[DFT (r2SCAN)] quartz-type germanium(IV) oxide, Si at the Ge position (Si_Ge), charge 0, C2 symmetry, local vibrational mode: the 2nd highest of 10 (remark: may lie within the host's longitudinal optical band): mode kinetic energy fraction on O at 1.63 Å from the defect Si atom (higher value of 2 such neighbors) = 0.32, modal KE fraction (O neighbour, 1.62 Å from defect Si) = 0.23, kinetic energy distribution (KED) fraction for the Si atom in the defect = 0.21, mode kinetic energy fraction on O at 1.63 Å from the defect Si atom (lower value of 2 such neighbors) = 0.03, tilt of the defect Si atom's oscillation direction away from the c-axis = 69 deg
[r2SCAN on HSE06 geometries] monoclinic HfO2 (P21/c), Cd on Hf's site, charge -1, spin 1/2, about C1 symmetry, nucleus: O with 3 Hf at 2.07 to 2.15 Å, 2.39 Å from the atom with the most spin (remark: this charge is never the stable one; in a test radical the isotropic part was over 25% off the all-electron value): ¹⁷O A_iso = -39.6 MHz, axial component of the ¹⁷O hyperfine tensor, (A∥ − A_iso)/2 = -33.1 MHz
[r2SCAN+rVV10] NiCp2 adsorbed on bare Mo(110), coverage 0.89 per nm², intact (remark: partly dissociated, with a bond stretched by over 18%; at best metastable, as a reacted form is lower in r2SCAN+rVV10): adsorption-induced deformation energy of the surface = 0.55 eV, distortion energy of the adsorbate, E_dist,ads = 6.80 eV, interaction energy of the deformed adsorbate and surface = -12.51 eV
[RPBE] 2H-moly disulfide (P6_3/mmc), N–Cl complex (N_S–Cl_S), 2H polytype, at the measured lattice, charge 0, C3v symmetry, local vibrational mode: the highest of 3, 2-fold degenerate: harmonic wavenumber ν̃ = 576 cm^-1
[harmonic transition-state theory on optB88-vdW//rev-vdW-DF2] reaction CCHCH2CHC* + O* → CCHCHCHC* + OH* on the Pt(111) surface (remark: the same calculation in rev-vdW-DF2 missed its lab check on barriers): log10 of the site-normalized forward rate constant in s⁻¹ at unit coverages, 200 °C = -0.9, log10 of the site-normalized forward rate constant in s⁻¹ at unit coverages, 300 °C = 1.6, log10 of the site-normalized forward rate constant in s⁻¹ at unit coverages, 400 °C = 3.3, log10(k_rev/s⁻¹) at 300 °C, per site at unit coverages = 0.5
[DFT (r2SCAN)] reduced-density amorphous InGaZnO4 (ρ = 5.53 g cm⁻³), In atom (neighbours O at 2.10, 2.10, 2.19, 2.21, 2.22 and 2.35 Å; nearest metal In at 3.23 Å; 4.65 Å from the defect) at an O vacancy with one H 2.4 Å away (charge 0; as H on metal; the missing O was bonded to 2 In and 1 Zn; the metals nearest to the vacant site are In at 1.9 Å, In at 2.3 Å, Zn at 2.4 Å, In at 3.2 Å and Zn at 3.3 Å) (remark: not checked against measurements; a learned potential made the glass; this method's Ga and In couplings were 30 to 70% too small in two measured radicals; the isotropic part lacks core polarization; this form is never the stable one in HSE06): A_iso(¹¹⁵In) = 76.4 MHz, A_min(¹¹⁵In) (hyperfine principal value of smallest magnitude) = 75.3 MHz, ¹¹⁵In hyperfine coupling tensor principal component (intermediate in magnitude) = 75.9 MHz, strongest principal hyperfine coupling to the indium-115 nucleus = 78.0 MHz
[r2SCAN+rVV10] H-passivated Si(100)-(2×1), each dimer atom bonded to one H, reaction Si-H* + Cu(acac)2 → Si-Cu(acac)* + Hacac (ligand exchange on a hydrogen-ended surface), 1.18 nm² surface cell (remark: not checked against measurements): precursor-state adsorption energy before reaction (negative = bound) = -0.68 eV, energy of the separated products relative to the separated reactants = 0.45 eV, energy change from the separated reactants to the separated products, at the energetically preferred site found = 0.32 eV, ΔE_rxn from the separated reactants to the adsorbed products, prior to desorption = -0.30 eV, energy needed to release the adsorbed product into the gas phase = 0.76 eV
[r2SCAN on r2SCAN+rVV10 geometries] bare CoSi2(111), ending in a Si-Co-Si trilayer, surface Co atom (bonded to 7 Si, and to Cl of the adsorbate; 0.4 Å below the adsorbate-free surface's top heavy atom) beside intact adsorbed MoOCl4, coverage 0.91 per nm² (remark: partly dissociated, with a bond stretched by over 18%; at best metastable, as a reacted form is lower): Q_Bader of Co (ground state) = -0.74 e, net Bader charge of the core-ionized cobalt atom, core-hole charge included = -0.50 e